cubic Nb3Cr3C (Fd-3m) by r2SCAN meta-GGA (remark: metallic, and in good metals electrons carry most of the heat) → bulk over shear modulus 1.88, longitudinal sound speed 7.40 km/s, transverse sound speed 4.13 km/s, mean sound speed 4.60 km/s, Debye temperature 574 K, minimum lattice thermal conductivity 1.5 W/(m K)
Y4AuInO (Cmcm) by r2SCAN meta-GGA → permittivity at 633 nm (ε1) -2.0, permittivity at 633 nm (ε2) 18
triclinic K2MnSi3O8 (P1) by r²SCAN+U → net moment 0.36 μB per atom
Gd3CBr5 (P-1) by r²SCAN+rVV10 → mean Bader basin volume (Gd) 17.9 Å³, mean Bader basin volume (C) 14.7 Å³, mean Bader basin volume (Br) 36.8 Å³
monoclinic Tl2AlPu3O12 (C2/m) by r2SCAN meta-GGA → energy above hull 150 meV/atom, cohesive energy 5.18 eV/atom, density 7.58 g/cm³, formation energy with spin-orbit coupling -2.387 eV/atom
monoclinic Y2Nb3Si4 (P21/c) by r2SCAN meta-GGA → colour CIELAB (L*) 74, colour CIELAB (a*) 1, colour CIELAB (b*) 0.00, colour CIELAB (C*) 1
orthorhombic WCoPt (Imm2) by r2SCAN meta-GGA → electrons per atom (filled shells, W 5d) 5.0, band centre from the Fermi level (filled shells, W 5d) -3.27 eV, electrons per atom (filled shells, Co 3d) 7.8, band centre from the Fermi level (filled shells, Co 3d) -2.09 eV, electrons per atom (filled shells, Pt 5d) 8.8, band centre from the Fermi level (filled shells, Pt 5d) -4.53 eV
orthorhombic Rb2NaI3 (Immm) by r²SCAN+rVV10 → distance to the next valence band 0.00 eV